Computed values

With HSE, we obtain for ordered Sn<sub>0.1</sub>Ge<sub>0.1</sub>Si<sub>0.8</sub> (Imm2, No. 44) (ε_[001] = +1%, uniaxial) a theoretical minimum direct band gap of 0.876 eV, a total energy per atom referenced to zero strain of 0.815 meV/atom and a uniaxial stress σ (positive in tension) of 1.228 GPa.